Simulation summary

r2SCAN+rVV10 predicts that a sheet of SnPtS2Se2 (space group Pm) (1 layer) (remark: doubtful) has an electron affinity of 4.6 eV.
SCAN predicts that W2MoC3 (space group Cm, #8) has a density of states within about 0.4 eV of the Fermi level of 0.165 states/eV per atom.
GGA-PBE predicts that the (010) surface of Ti2HfCN2 (space group Immm) (6.7 Å film) has a surface energy of 1.3 J/m2.
GGA-PBE predicts that the ZrTaSi4(110) surface (space group F222, #22) (6.4 Å slab) has a density of states within about 0.2 eV of the Fermi level of 0.571 states/eV per atom.
DFT-LDA predicts that neutral antisite gallium on the aluminum sublattice (Ga_Al) in GaAlPSb (space group Pmm2, #25) (32-atom supercell) has a calculated gap between filled and empty levels of 0.195 eV.
GGA-PBEsol predicts that neutral antisite selenium on the sulfur sublattice (Se_S) (site 2 of 2) in Mg2SSe (space group R3m, #160) (32-atom cell, chemical potentials of the pure elements) has a formation energy of 0.4 eV.
GGA-PBE gives the ScCu2PS2(100) surface (space group I4/mmm, #139) (7.3 Å slab) a density of states within about 0.2 eV of the Fermi level of 0.747 states/eV per atom.
GGA-PBEsol gives neutral antisite scandium on the magnesium sublattice (Sc_Mg) in CsCl-type MgSc (32-atom supercell) a density of states within about 0.4 eV of the Fermi level of 1.235 states/eV per atom.